TaNb3N4 [R-3m] by optB88-vdW => density of states within about 0.2 eV of the Fermi level 0.465 states/eV per atom
trigonal ordered SnS0.5Se1.5 [No. 156] by r2SCAN+D3(BJ) => density of states within about 0.2 eV of the Fermi level 0.326 states/eV per atom
hexagonal ScTaN2 [No. 194], +1.5% [0001]/[1-100] shear strain by PBEsol => density of states within about 0.2 eV of the Fermi level 0.019 states/eV per atom, energy relative to the unstrained cell 1.527 meV/atom, shear stress 3.086 GPa
orthorhombic SrZrGe2Si2 [No. 44] by PBE => density of states within about 0.2 eV of the Fermi level 0.367 states/eV per atom
Zr4VC5 [R-3m], +1.5% biaxial strain in the (0001) plane by PBEsol => density of states within about 0.2 eV of the Fermi level 0.329 states/eV per atom, energy relative to the unstrained cell 8.243 meV/atom, mean in-plane stress, positive in tension 7.255 GPa
rhombohedral GaB4As5 [No. 160] by PBE => density of states within about 0.2 eV of the Fermi level 0.046 states/eV per atom
tetragonal MgReSbBi [No. 139], with the lattice vectors of LiReSbBi by PBEsol (remark: doubtful) => density of states within about 0.2 eV of the Fermi level 0.789 states/eV per atom
AuCu3-type YSn3 [No. 221] by r2SCAN (remark: doubtful) => density of states within about 0.2 eV of the Fermi level 0.465 states/eV per atom
trigonal GePbCSn [No. 156], ε_biax = +1.5% in the (0001) plane by PBE (remark: doubtful) => density of states within about 0.2 eV of the Fermi level 0.236 states/eV per atom, mean Fermi velocity 3.565 10⁵ m/s
CsCl-type LaHg [No. 221] by PBE => density of states within about 0.2 eV of the Fermi level 1.465 states/eV per atom, mean Fermi velocity 3.146 10⁵ m/s
hexagonal MnRuAs [No. 189] by revPBE => density of states within about 0.2 eV of the Fermi level 0.453 states/eV per atom, spin polarisation near the Fermi level -37.25 %, largest spin moment on one atom 3.479 μB
orthorhombic TiSi [No. 65] by LDA => density of states within about 0.2 eV of the Fermi level 0.541 states/eV per atom
rhombohedral ZnGeSe2 [No. 166] by PBE => density of states within about 0.2 eV of the Fermi level 0.133 states/eV per atom
rhombohedral TlGaTe2 [No. 166] by r2SCAN => density of states within about 0.2 eV of the Fermi level 0.284 states/eV per atom
C15 ThMg2 by PBEsol => density of states within about 0.2 eV of the Fermi level 0.893 states/eV per atom, shear modulus (Hill average) 19.73 GPa, Young's modulus (Hill average) 52.64 GPa, elastic constant C11 88.90 GPa, elastic constant C12 34.79 GPa, elastic constant C44 15.94 GPa
orthorhombic VOS [No. 65] by PBE => density of states within about 0.2 eV of the Fermi level 0.534 states/eV per atom, spin polarisation near the Fermi level 71.30 %, largest spin moment on one atom 1.320 μB